Crystal; Case; Theory; Remark; Core-level N 1s binding-energy shift (relative to N bonded to 2 C and Sn in gaseous Sn(tBu)(NMe2)3) [eV]
α-cristobalite SiO2(101) with 4.9 single silanols per nm²; "N atom (in C8H21N2Sn; bonded to 2 C and Sn; accepting an H bond from O; one of 2 alike) of the adsorbed product of the step O-H* + Sn(tBu)(NMe2)3 → O-Sn(tBu)(NMe2)2* + HNMe2, coverage 0.61 per nm²"; PBEsol ΔSCF on r2SCAN+rVV10 geometries; "not checked against measurements; the product may have lower forms"; 0.93